Compound & Symmetry & System & measured & Functional & Result \\
\hline
AlB2-type NbB2 & P6/mmm & +3.6% shear strain between [11-20] and [0001] & - & PBEsol & wavenumber of the lowest-lying optical phonon at the Brillouin zone centre (negative if imaginary) 413.9 1/cm \\
CaAuZn2Sn & I4mm & - & - & SevenNet-l3i5 (machine-learned potential) & wavenumber of the lowest-lying optical phonon at the Brillouin zone centre (negative if imaginary) 29.39 1/cm \\
Mg3PbSeTe3 & Pmm2, #25 & - & - & PET-MAD-S 1.6 (machine-learned potential) & wavenumber of the lowest-lying optical phonon at the Brillouin zone centre (negative if imaginary) 32.35 1/cm \\
Al6GaBN8 & P-4m2, #115 & biaxially strained by +1% in the (001) plane & - & r2SCAN & wavenumber of the lowest-lying optical phonon at the Brillouin zone centre (negative if imaginary) 213.6 1/cm; isotropic average of the lattice thermal conductivity tensor at room temperature 57.94 W m-1 K-1; in-plane (⊥ c) lattice thermal conductivity at room temperature 59.01 W m-1 K-1; c-axis lattice thermal conductivity at room temperature 55.80 W m-1 K-1; average κ_L at room temperature (isotopically pure) 59.29 W m-1 K-1 \\
intermetallic Sc3ZnAl2 & P4/mmm, #123 & - & - & LDA & wavenumber of the lowest-lying optical phonon at the Brillouin zone centre (negative if imaginary) 115.7 1/cm \\
Ga5InP3As3 & P3m1, #156 & - & - & PBEsol & wavenumber of the lowest-lying optical phonon at the Brillouin zone centre (negative if imaginary) 33.84 1/cm; isotropic average of the lattice thermal conductivity tensor at room temperature 17.89 W m-1 K-1; in-plane (⊥ c) lattice thermal conductivity at room temperature 21.61 W m-1 K-1; average κ_L at room temperature (isotopically pure) 18.23 W m-1 K-1 \\
Hg2LiBSe4 & I-4, #82 & biaxially strained by -1.5% in the (001) plane & - & PBE0 & wavenumber of the lowest-lying optical phonon at the Brillouin zone centre (negative if imaginary) 32.61 1/cm \\
lanthanum aluminum hydride (LaAlH6) & Fm-3m, #225 & - & - & PBEsol+SOC & wavenumber of the lowest-lying optical phonon at the Brillouin zone centre (negative if imaginary) -279.9 1/cm \\
Ga5P3As2 & Cm, #8 & at a pressure of 3 GPa & - & r2SCAN & wavenumber of the lowest-lying optical phonon at the Brillouin zone centre (negative if imaginary) 75.34 1/cm; mean clamped-ion dielectric constant 9.885; directionally averaged long-wavelength refractive index 3.144 \\
W3Zn2CdIn6 & Fmmm & on the lattice of W3Zn2CdAl6 & - & PBEsol & wavenumber of the lowest-lying optical phonon at the Brillouin zone centre (negative if imaginary) 66.17 1/cm \\
YSi2 & P6/mmm & +3.6% shear strain between [0001] and [1-100] & - & r2SCAN & wavenumber of the lowest-lying optical phonon at the Brillouin zone centre (negative if imaginary) 134.5 1/cm \\
Co2NiAl & P4/mmm & at 3 GPa & - & r2SCAN & wavenumber of the lowest-lying optical phonon at the Brillouin zone centre (negative if imaginary) 187.8 1/cm \\
In2S2BrI & Cm, #8 & - & - & LDA & wavenumber of the lowest-lying optical phonon at the Brillouin zone centre (negative if imaginary) 27.35 1/cm \\
CdSiN2 & I-42d, #122 & at a pressure of 20 GPa & - & r2SCAN & wavenumber of the lowest-lying optical phonon at the Brillouin zone centre (negative if imaginary) 135.1 1/cm; mean clamped-ion dielectric constant 5.149; directionally averaged long-wavelength refractive index 2.269 \\
tetragonal zircon BiVO4 & I41/amd & -1.6% biaxial strain in the (001) plane & unstrained BiVO4 (phase not stated): refractive index 2.45 (single crystal, at 670 nm, mean refractive index) & PBEsol & wavenumber of the lowest-lying optical phonon at the Brillouin zone centre (negative if imaginary) 37.35 1/cm; mean clamped-ion dielectric constant 5.947; directionally averaged long-wavelength refractive index 2.439; optical anisotropy Δn (n_e − n_o) 0.363 \\
B20 NiSi & P213, #198 & +1.2% [001] uniaxial strain & - & r2SCAN & wavenumber of the lowest-lying optical phonon at the Brillouin zone centre (negative if imaginary) 110.0 1/cm \\